{"formula": "CaAu2Al", "sg": "#194", "xc": "r²SCAN+SOC", "electronic density of states near the Fermi level (within about 0.2 eV) [states/eV per atom]": 0.352}
{"formula": "MgPdTe", "sg": "#216", "xc": "DFT (PBEsol)", "electronic density of states near the Fermi level (within about 0.2 eV) [states/eV per atom]": 0.092, "Hill shear modulus [GPa]": 24.88, "VRH-averaged elastic modulus E [GPa]": 68.06, "stiffness matrix element C11 [GPa]": 110.6, "stiffness matrix element C12 [GPa]": 73.52, "stiffness matrix element C44 [GPa]": 30.29}
{"formula": "HfZrZnIn", "sg": "I4/mmm", "case": "at 5 GPa", "xc": "DFT (PBEsol)", "electronic density of states near the Fermi level (within about 0.2 eV) [states/eV per atom]": 0.778}
{"formula": "MnP-type platinum monogermanide", "sg": "#62", "case": "(100) in-plane biaxial strain of +1.5%", "xc": "r²SCAN+SOC", "electronic density of states near the Fermi level (within about 0.2 eV) [states/eV per atom]": 0.277, "strain energy Es [meV atom⁻¹]": 4.818, "average in-plane normal stress (+ tensile, − compressive) [GPa]": 2.969}
{"formula": "Ru2Rh2Co", "sg": "Immm", "xc": "rMS-RPBEl", "electronic density of states near the Fermi level (within about 0.2 eV) [states/eV per atom]": 1.004, "spin polarization near the Fermi level [%]": -3.99, "largest local spin magnetic moment μ_spin [μ_B]": 1.364}
{"formula": "Zr2CuAs4", "sg": "P-4m2", "case": "+1.5% biaxial strain in the (001) plane", "xc": "HSE06 hybrid DFT", "electronic density of states near the Fermi level (within about 0.2 eV) [states/eV per atom]": 0.169, "strain energy Es [meV atom⁻¹]": 5.124, "average in-plane normal stress (+ tensile, − compressive) [GPa]": 2.891}
{"formula": "Cu2Ni", "sg": "#63", "case": "lattice fixed to that of Cu2Al", "xc": "AM05", "electronic density of states near the Fermi level (within about 0.2 eV) [states/eV per atom]": 0.572}
{"formula": "Hf3TaO", "sg": "Pm-3m", "case": "+4.5% uniaxial strain along [110], other dimensions held", "xc": "OFR2", "electronic density of states near the Fermi level (within about 0.2 eV) [states/eV per atom]": 0.509, "strain energy Es [meV atom⁻¹]": 29.00, "tension-positive uniaxial stress [GPa]": 11.90}
{"formula": "Mg3Sc3Zn2Al", "sg": "#189", "case": "lattice fixed to that of Mg3Y3Zn2Al", "xc": "HSE06 hybrid DFT", "electronic density of states near the Fermi level (within about 0.2 eV) [states/eV per atom]": 0.425}
{"formula": "CaYIr2", "sg": "P4/mmm", "xc": "r2SCAN meta-GGA", "electronic density of states near the Fermi level (within about 0.2 eV) [states/eV per atom]": 0.470}
{"formula": "hexagonal close-packed rhodium metal", "case": "pressurized to 8 GPa", "xc": "MN15-L", "electronic density of states near the Fermi level (within about 0.2 eV) [states/eV per atom]": 1.573}
{"formula": "Ti2TaAl3", "sg": "P2/m", "xc": "DFT-LDA", "electronic density of states near the Fermi level (within about 0.2 eV) [states/eV per atom]": 0.681}